Calculated properties

At the r2SCAN with semicore states level, the 48 Ga atoms in amorphous In-Ga oxide (In:Ga = 1:2) (defect-free, quenched sample 8) (remark: such values missed their lab check; a learned potential made the glass) shows a mean size of the quadrupole coupling C_Q of ⁷¹Ga (over all) of 18.3 MHz, a mean size of the quadrupole coupling C_Q of ⁷¹Ga (over the 31 bonded to 4 O) of 17.6 MHz and a mean size of the quadrupole coupling C_Q of ⁷¹Ga (over the 15 bonded to 5 O) of 20.4 MHz. According to LAK on r2SCAN geometries, Ga₂O₃ with an amorphous structure (in the absence of defects) (remark: such values missed their lab check; a learned potential made the glass) has a mean size of the quadrupole coupling C_Q of ⁷¹Ga (highest of 8 quenched samples) of 17.4 MHz and a scatter (1σ) of the mean size of the quadrupole coupling C_Q of ⁷¹Ga (over 8 quenched samples) of 0.5 MHz. At the r2SCAN with semicore states level, the 24 Ga atoms in amorphous indium gallium oxide with an atomic In:Ga ratio of 2:1 (non-defective cell, melt-quench realization 6) (remark: such values missed their lab check; a learned potential made the glass) shows a mean size of the quadrupole coupling C_Q of ⁷¹Ga (over all) of 18.1 MHz, a mean size of the quadrupole coupling C_Q of ⁷¹Ga (over the 11 bonded to 4 O) of 20.2 MHz and a mean size of the quadrupole coupling C_Q of ⁷¹Ga (over the 12 bonded to 5 O) of 16.3 MHz. According to r2SCAN with semicore states, the 48 Ga atoms in amorphous gallium zinc oxide with an atomic Ga:Zn ratio of 2:1 (non-defective cell, melt-quench realization 8) (remark: such values missed their lab check; a learned potential made the glass) has a mean size of the quadrupole coupling C_Q of ⁷¹Ga (over all) of 16.4 MHz, a mean size of the quadrupole coupling C_Q of ⁷¹Ga (over the 38 bonded to 4 O) of 17.2 MHz and a mean size of the quadrupole coupling C_Q of ⁷¹Ga (over the 10 bonded to 5 O) of 13.4 MHz.